DFT results

- monoanion [TaO(C6H4NO2)(OH)3]⁻ in water solution, distorted octahedral, singlet, ligand bound by 1 carboxyl O and 1 ring N; ligand, in any protonation state: picolinate: ωB97M-V/SMD//B3LYP-D4 with no outer waters Wiberg index of the tantalum–carboxyl oxygen bond 0.42, Ta–N(ring) Wiberg bond index 0.22, Wiberg bond index for Ta–O(oxido) 1.62, lowest Wiberg index between tantalum and a hydroxo ligand 0.74, largest Ta–hydroxide Wiberg bond order 0.78
- aqueous [TaO(C6H8N3O2)(OH)2], distorted octahedral, singlet, ligand bound by 1 amine N, 1 carboxyl O and 1 ring N, protonated at ring N; ligand, in any protonation state: L-histidinate: ωB97M-V/SMD//B3LYP-D4 with no outer waters Wiberg index of the tantalum–carboxyl oxygen bond 0.49, Ta–N(amine) Wiberg bond index 0.38, Ta–N(ring) Wiberg bond index 0.25, Wiberg bond index for Ta–O(oxido) 1.71, lowest Wiberg index between tantalum and a hydroxo ligand 0.85, largest Ta–hydroxide Wiberg bond order 0.87